First-principles data

Within r2SCAN+U, Ni₂MgO₄ in P2/m is found to have a density of 4.89 g/cm³ and an energy above competing phases of 15 meV/atom. Within r2SCAN, ScTlSiSeS₃ in P2₁ is found to have a bulk modulus of 31 GPa.